DFT results

With r2SCAN+U, we obtain for orthorhombic V$_4$SiO$_6$ [Pnma] a formation enthalpy of -2.3 eV atom⁻¹.